First-principles data

According to r2SCAN+U, PtNiO2 in R-3m has an unscreened Drude plasma energy of 5.85 eV, a lowest bare plasma energy over all polarisations of 4.61 eV, a lowest plasmon energy of 6.37 eV, a plasmonic figure of merit −ε′/ε″ at 633 nm of 0.65, a solar absorptance of an opaque sample of 38 % and a luminous transmittance of a 10 nm thick film of 57 %. At the r2SCAN meta-GGA level, Al2Ga2Sr in I4/mmm shows a DOS at the Fermi level of 0.27 per eV per atom. At the r2SCAN meta-GGA level, Pd8SbTe2 in C2/m shows a bulk resistivity times mean free path along the axis where the product is largest of 24.6 ×10⁻¹⁶ Ω m². At the r2SCAN meta-GGA level, GaZnCuCo in P4mm shows a bulk modulus B of 143 GPa. At the r2SCAN meta-GGA level, ScCr2B6 in P6/mmm shows a ΔEf of -0.56 eV atom⁻¹. At the r2SCAN meta-GGA level, MgZrPdAu in F-43m shows a bulk modulus B of 130 GPa. According to r2SCAN+U, ditungsten pentoxide (W2O5) in P2/m has a bulk modulus B of 213 GPa. According to r2SCAN meta-GGA, In2S3 in C2/m has a splitting of the top two valence bands of 0.00 eV. According to r2SCAN + spin-orbit coupling, SrGeSe3 in C2/m has a spin-orbit-induced spin splitting in the valence band of 0.00 meV, a valence-band spin-splitting coefficient α of 0.00 eV Å, a spin splitting ΔCB of 0.00 meV and a spin-splitting strength α in the conduction band of 0.00 eV Å. According to r2SCAN+rVV10, Bi2Ba5P in C2/c has a net magnetization of 0.12 μB per atom. According to r2SCAN+U, ZnCrO3 in C2/c has an effective mass of holes along c* of 1.1 m₀, an a-axis hole effective mass of 7.9 m₀ and a hole effective mass along the b axis of 17 m₀. At the r2SCAN meta-GGA level, Ba2ZnRuO6 in Fm-3m shows a plasma frequency of 1.29 eV, a r.m.s. Fermi speed of 1.08 ×10⁵ m/s, a product of resistivity and mean free path of 35.3 ×10⁻¹⁶ Ω m² and a current spin polarization of 100 %. At the r2SCAN+rVV10 level, UAgCsSe3 in Cmcm shows an a-axis hole effective mass of 0.83 m₀, a mh* along c of 2.4 m₀ and a hole effective mass along the b axis of 31 m₀. At the r2SCAN meta-GGA level, Ca2Pd3PtAs4 in P-4m2 shows a Ca 3d contribution to N(EF) in states per eV per Ca atom of 0.27, a Pd 4d contribution to N(EF) in states per eV per Pd atom of 0.28, a Pt 5d contribution to N(EF) in states per eV per Pt atom of 0.49, an As 4s contribution to N(EF) in states per eV per As atom of 0.047 and an As 4p contribution to N(EF) in states per eV per As atom of 0.43. At the r2SCAN+rVV10 level, Pa6BCl15 in Im-3m shows a me* of 5.90 m₀. At the r2SCAN+U level, VCaO3 in P-1 shows an elastic stiffness constant C44 of 62.6 GPa, an elastic stiffness constant C55 of 54.9 GPa, an elastic stiffness constant C66 of 70.4 GPa, an elastic stiffness constant C14 of -0.5 GPa, an elastic stiffness constant C15 of -1.5 GPa and an elastic stiffness constant C16 of 13.0 GPa. At the r2SCAN+rVV10 level, TeSe5 in C2 shows a hole effective mass at 3° from the c axis of 0.23 m₀, a hole effective mass along the b axis of 0.46 m₀ and an effective hole mass along a direction tilted 3° from the normal to the b–c plane of 0.61 m₀. At the r2SCAN+U level, RuNiBa2O6 in P6_3/mmc shows a net magnetization of 0.00 μB per atom. According to r2SCAN meta-GGA, Al20V2Lu in Fd-3m has a per-atom electron population of the occupied Al(3p) states of 2.1 and an occupied Al 3p band center relative to the Fermi level of -4.40 eV. At the r2SCAN meta-GGA level, Pt7Ni2LaCa2 in R-3m (remark: metallic, and in good metals electrons carry most of the heat) shows a bulk modulus divided by modulus of rigidity of 2.42, a longitudinal speed of sound of 4.31 km/s, a sound velocity vT (shear mode) of 2.22 km/s, an average acoustic velocity of 2.49 km/s, a θD of 284 K and a κ_min of 0.72 W/(m·K). According to r2SCAN+rVV10, Bi3Te2Se2 in C2/m has a ⟨V_Bader⟩(Bi) of 26.8 Å3, a ⟨V_Bader⟩(Te) of 42.3 Å3 and a ⟨V_Bader⟩(Se) of 32.3 Å3. At the r2SCAN+U+rVV10 level, Cu2GaCl6 in C2/m shows a nearest-neighbour bond length d(Cu–Cl) of 2.17 Å and a nearest-neighbour bond length d(Ga–Cl) of 2.19 Å. At the r2SCAN meta-GGA level, SnY2F8 in C2/m shows an average Bader charge of Y of 2.41 e, an average Bader charge of Sn of 1.70 e and an average Bader charge of F of -0.81 e. According to r2SCAN meta-GGA, Co5Zn2GaB2 in P4/mbm has a Vzz(Zn) of -1.00 ×10²¹ V/m², an asymmetry parameter η of the Zn EFG tensor of 0.95, a magnitude of the Zn quadrupole coupling constant of 2.96 MHz, a position of the highest-frequency peak in the zinc NQR spectrum of 0.790 MHz, a Vzz(Ga) of 2.26 ×10²¹ V/m² and an asymmetry parameter η of the Ga EFG tensor of 0.00. At the r2SCAN+rVV10 level, La10Bi3Te3 in P-62m shows a R at λ = 450 nm of 35 %, a R at λ = 550 nm of 28 %, a R at λ = 633 nm of 40 % and a R at λ = 650 nm of 42 %. At the r2SCAN + spin-orbit coupling level, Ta2BaCs2O7 in I4/mmm shows a spin-orbit-induced spin splitting in the valence band of 0.00 meV, a valence-band spin-splitting coefficient α of 0.00 eV Å, a spin splitting ΔCB of 0.00 meV and a spin-splitting strength α in the conduction band of 0.00 eV Å. According to r2SCAN+rVV10, Mo3WTe2S6 in P-6m2 has an ε2 at 0.5 eV excluding the intraband (Drude) term of 0.03, an ε2 at 0.75 eV excluding the intraband (Drude) term of 0.19, an ε2 at 1 eV excluding the intraband (Drude) term of 4.3, an ε2 at 1.25 eV excluding the intraband (Drude) term of 2.7, an ε2 at 1.5 eV excluding the intraband (Drude) term of 4.5 and an ε2 at 2 eV excluding the intraband (Drude) term of 8.2. According to r2SCAN+rVV10, Mg2BaCl6 in P-31m has a me* of 0.45 m₀. According to r2SCAN meta-GGA, Zn3Ta2Ge in P6_3/mmc has an unscreened Drude plasma energy of 3.47 eV, a lowest bare plasma energy over all polarisations of 3.04 eV, a lowest plasmon energy of 17.47 eV, a solar absorptance of an opaque sample of 44 %, a luminous transmittance of a 10 nm thick film of 20 % and an energy width ΔE of the hyperbolic window of 0.00 eV. According to r2SCAN+rVV10 shifted to the HSE06 gap, LaCeO2I2 in P4mm has a direct absorption onset at α = 1 μm⁻¹ of 3.88 eV, a calculated onset–gap separation (E_onset − E_gap) of 0.37 eV, a direct absorption onset at α = 10 μm⁻¹ of 6.88 eV, an α at 589 nm (direct transitions only) of 0.00 per μm and a limiting efficiency of a 0.5-micrometre-thick solar cell based on the direct absorption spectrum of 0.2 %. According to r2SCAN meta-GGA, PdRh2Y3 in P4/mmm has an elastic stiffness constant C11 of 142 GPa, an elastic stiffness constant C12 of 101 GPa, an elastic stiffness constant C13 of 84.8 GPa, an elastic stiffness constant C33 of 159 GPa, an elastic stiffness constant C44 of 35.8 GPa and an elastic stiffness constant C66 of 32.6 GPa. According to r2SCAN+U, MgMn4O4F6 in P1 has an elastic stiffness constant C44 of 43.9 GPa, an elastic stiffness constant C55 of 63.3 GPa, an elastic stiffness constant C66 of 26.3 GPa, an elastic stiffness constant C14 of 3.1 GPa, an elastic stiffness constant C15 of -6.0 GPa and an elastic stiffness constant C16 of -11.5 GPa.